PBE run on Ca4ZnO5 (space group #139) finished: electron band mass = 0.47 m0